Simulation summary

With r²SCAN, we obtain for YSO (Cmce) an a-axis lattice constant of 12.41 Å, a b-axis length of 5.668 Å and a lattice parameter c of 5.659 Å.
Calculations on an antimony atom occupying a magnesium lattice site in MgLaNO (Pca21) (1 in 8) with r²SCAN yield a substitutional energy of 5.02 eV.